Computed values

HSE06 on r2SCAN geometries gives an O atom (bonded to 1 In, 1 Ga and 1 Zn; to 1 In, 1 Ga and 2 Zn without the defect; 2.53 Å from the defect) at an O vacancy holding two H (charge 0; as two H on metals; the missing O was bonded to 1 In, 1 Ga and 1 Zn; nearest metals Zn at 2.1 Å, In at 2.1 Å, Zn at 2.7 Å, Ga at 3.0 Å and Ga at 3.1 Å) in a-InGaZnO4 obtained at a quenching rate of 3 K ps⁻¹ (remark: such values missed their lab check; a learned potential made the glass) a ¹⁷O quadrupole coupling constant (C_Q) of 4.60 MHz.